DFT results

Task: estimate the ωB97X-D3(BJ) result for the TS of the silylation NbI5(g) + SiH2Cl2(g) → Nb(SiHCl2)I4(g) + HI(g) (singlet path).
Answer: r_Nb–I (breaking bond) 3.38 Å, bond order (Mayer) of the Nb–I bond undergoing cleavage 0.41, r_H–Si (breaking bond) 1.89 Å, bond order (Mayer) of the H–Si bond undergoing cleavage 0.13, length of the forming Nb–Si bond 2.65 Å and Mayer bond order of the developing niobium–silicon bond 0.78

Q: What does LAK on r2SCAN geometries give for an In atom (with a share of the trapped electrons; neighbours O at 2.09, 2.16, 2.25 and 2.28 Å; nearest metal In at 2.84 Å; 1.96 Å from the defect) at an O vacancy (charge 0; the missing O was bonded to 4 In; nearest metals In at 1.4 Å, In at 2.0 Å, In at 2.4 Å, In at 2.8 Å and Zn at 3.7 Å) in amorphous indium zinc oxide with an atomic In:Zn ratio of 2:1 (remark: such values missed their lab check, which had only other elements; a learned potential made the glass)?
A: The indium-115 quadrupolar coupling C_Q is -283 MHz and the η (EFG) is 0.15.

Q: What does HSE06 on r2SCAN geometries give for substitutional Ge on the Ga site at the Ga core of the undissociated 60° dislocation in GaAs (space group F-43m, #216) (Burgers vector 1/2⟨110⟩, line along ⟨110⟩, glide plane (111), core structure: glide set, with a 5/7 ring and a single period, one defect per 16.0 Å of line) (remark: the same calculation in r2SCAN missed its lab check in Si; includes the potential of a charged line, which depends on the cell)?
A: The segregation energy to the dislocation with EF at VBM + 0.17 eV, sign chosen so that positive means attraction is 0.28 eV and the segregation energy to the dislocation with EF at VBM + 1.08 eV, sign chosen so that positive means attraction is 1.43 eV.

Q: What does rev-vdW-DF2 give for the band of the Si-O stretch of OH bonded to Si and Zr (one mode per cell) at the reacting site after the step Zr-O-H* + HfCl4 → Zr-O-HfCl3* + HCl (earlier: ZrCl4 binds at O-H and loses Cl as HCl, then H2O replaces the grafted group's Cl with OH, releasing HCl (three times)) on (101)-oriented alpha-cristobalite SiO2 with 4.9 Q3 Si-OH surface sites per nm² (1.6 nm² cell) (remark: such values missed their lab check in r2SCAN+rVV10; the product may have lower forms; less sure, as it couples to atoms that were held)?
A: The wave number (harmonic) is 791 cm-1.

Task: estimate the PBEsol ΔSCF on r2SCAN+rVV10 geometries result for a surface Cu atom (bonded to 8 Cu, and to O of the adsorbate; level with the adsorbate-free surface's top heavy atom; one of 4 alike) beside intact adsorbed Mo(CO)6 on clean Cu(100) surface (coverage 0.99 per nm²) (remark: its lab check passed, but had no case like this; at best metastable, as a reacted form is lower).
Answer: Cu 2p3/2 core-level binding energy relative to EF (calibrated against one experimental peak) 932.49 eV and copper 2p3/2 core-electron binding energy shift (ΔCEBE) from the same level in the substrate -0.32 eV

Q: What does HSE06 hybrid DFT give for Sn on Mg's site in MgO (space group Fm-3m) (net spin 1 μB at charge +1 and 0 μB at charge 0) (remark: one charge is never the lowest (negative U))?
A: The mass-weighted structural difference ΔQ = (Σ mi ΔR_i²)^½ between charge states +1 and 0 is 1.24 amu^½ Å and the largest shift in atomic position between the relaxed +1 and 0 charge states is 0.11 Å.

Q: What does HISS give for Al on Si's site next to interstitial H in β-Si3N4 (space group P63/m) (net spin 1 μB at charge -1 and 0 μB at charge -2) (remark: one charge is never the lowest (negative U); it has rearranged away from the named sites; the pair isn't bound at some charges; one vibration describes it poorly; such values missed their lab check)?
A: The SHR in charge state -1, from the geometry of charge state -2 is 40, the accepting-mode phonon energy ħΩ for charge state -1, along the -1/-2 configuration coordinate is 56 meV, the SHR in charge state -2, from the geometry of charge state -1 is 16, the accepting-mode phonon energy ħΩ for charge state -2, along the -1/-2 configuration coordinate is 104 meV, the emission FWHM at 0 K for electron capture in charge state -1 is 0.47 eV and the emission bandwidth at 0 K for hole capture by a center of charge -2 is 0.67 eV.

Task: estimate the PBEsol ΔSCF on r2SCAN+rVV10 geometries result for a Cl atom (bonded to Ta; Cl-Ta 2.26 Å; one of 2 alike) of intact adsorbed TaCl5 on bare a-InGaZnO4 (coverage 0.86 per nm²) (remark: not checked against measurements; one small patch, and a learned potential made the glass; partly dissociated, with a bond stretched by over 18%; a bond of the surface opens).
Answer: Cl 2p3/2 binding energy shift with respect to the mean Cl bonded to Ta in the free TaCl5 molecule (5 atoms) -0.72 eV

Q: What does r2SCAN meta-GGA give for an O atom (bonded to 1 In, 1 Ga and 2 Zn; 3.11 Å from the defect) at an O vacancy (charge +2; the missing O was bonded to 2 In and 1 Ga; nearest metals Ga at 2.0 Å, In at 2.2 Å, In at 2.5 Å, Ga at 3.3 Å and Zn at 3.6 Å) in amorphous In-Ga-Zn oxide (In:Ga:Zn = 2:1:2) (remark: not checked against measurements; a learned potential made the glass; includes a lasting rearrangement of the glass; without the cell's charged background, about 0.2 eV higher per unit of positive charge; with the core hole its sign may differ)?
A: The initial-state ΔBE(O 1s) vs. the O mean in the defect-free film is 0.00 eV and the O 1s binding energy shift without final-state effects, relative to the same atom in the absence of the defect is 0.03 eV.

Task: estimate the r2SCAN+rVV10//rev-vdW-DF2 result for the dissociation of adsorbed WO2Cl2 into adsorbed WO2Cl and Cl on O-covered, Si-terminated tetragonal WSi2(112) (12.9 O nm⁻²) (1.24 nm² cell) (remark: the same calculation in rev-vdW-DF2 missed its lab check on clean surfaces' barriers; the surface itself rearranges; the layer rearranges into a higher form than its reference, and a lower one may exist; may include a further rebuilding of the surface).
Answer: reverse Ea relative to isolated adsorbed products 2.82 eV

Task: estimate the r2SCAN with HSE06 band edges result for Be_Zn in cubic ZnS (in the growth that favours it most, with chemical potentials relative to the elements of -0.47 eV for Be and 0 eV for Zn) (remark: not checked against measurements).
Answer: defect formation energy at the valence band maximum (q = +2) 1.08 eV, defect formation energy at the valence band maximum (q = 0) 0.21 eV and defect formation enthalpy with the Fermi energy at midgap 0.21 eV

Task: estimate the r2SCAN+rVV10 result for wurtzite ZnS alloyed with Cd at 41.7% of the cation sites (stress-free, one quasi-random Zn28Cd20S48 cell) (remark: not checked against measurements).
Answer: piezoelectrically stiffened longitudinal sound velocity along the c axis 5.29 km s⁻¹